DFT results

crystal & space group & functional & shear modulus [GPa] & Young's modulus [GPa] \\
\hline
Hf5BN4 & I4/m & r2SCAN & 181 & 440 \\
Ca$_2$Cs$_3$F$_7$ & #139 & r2SCAN & 20 & 52 \\
Co$_2$GeTeTi$_2$ & #115 & r2SCAN & 91 & 229 \\
RhMo2O6 & P42/mnm & r2SCAN & 108 & 286 \\
CoMn$_3$Ti$_2$ & #194 & r2SCAN & 77 & 182 \\
Ba2ZnO3 & Imm2 & r2SCAN & 30 & 79 \\
Au$_4$Pt$_5$ & #139 & r2SCAN & 44 & 124 \\
SrCaO2 & P4/mmm & r2SCAN & 68 & 168 \\
AlAs$_4$SiTe$_3$ & #147 & r2SCAN+rVV10 & 12 & 32 \\
WMoO6 & Pmn21 & r2SCAN+U+rVV10 & 56 & 132 \\
LBO (B$_3$LiO$_5$) & - & r2SCAN & 49 & 125 \\
BiGe$_3$Rh$_4$ & #146 & r2SCAN+rVV10 & 30 & 82 \\
Ag$_{14}$FPt$_8$ & #10 & r2SCAN & 40 & 109 \\
CuNi$_2$O$_{12}$Sr$_2$V$_3$ & #15 & r2SCAN+U & 50 & 130 \\
K6PdI4 & R-3c & r2SCAN+rVV10 & 6 & 14 \\
In$_2$Sn$_2$Te$_3$ & #166 & r2SCAN+rVV10 & 24 & 59 \\